Simulation summary

r²SCAN-L gives B2SbAs (Cm, monoclinic) a directionally averaged hole effective mass (harmonic mean) of 0.292 m0. r²SCAN+D3(BJ) predicts that As2S2Se (R3m, rhombohedral) (-0.5% biaxial strain parallel to (0001)) (remark: doubtful) has a directionally averaged hole effective mass (harmonic mean) of 1.200 m0. LDA predicts that K4HgP2 (R-3m, rhombohedral) (-0.5% biaxial strain parallel to (11-20)) (remark: doubtful) has a directionally averaged hole effective mass (harmonic mean) of 2.138 m0. r2SCAN gives InGaAl5P7 (R3m) (+2% biaxial strain in the (0001) plane, other dimensions held) a directionally averaged hole effective mass (harmonic mean) of 0.407 m0, a total energy per atom referenced to zero strain of 10.82 meV/atom and an average in-plane stress (tensile positive) of 3.916 GPa. PBEsol predicts that SrNb2O6 (strontium metaniobate) (P-31m, trigonal) (biaxially strained by -2.4% in the (0001) plane, cell otherwise fixed) (remark: doubtful) has a directionally averaged hole effective mass (harmonic mean) of 1.258 m0. vdW-DF2 predicts that NaPbLaBr6 (P3, trigonal) has a directionally averaged hole effective mass (harmonic mean) of 1.220 m0. PBEsol predicts that Cd3Be5Se4Te4 (R3m) (remark: doubtful: the gap is so narrow that the bands may be inverted) has a directionally averaged hole effective mass (harmonic mean) of 0.333 m0. HSE06+D3(BJ) gives C20H17N3O3 (P1) (at 0.5 GPa) (remark: doubtful) a directionally averaged hole effective mass (harmonic mean) of 3.712 m0.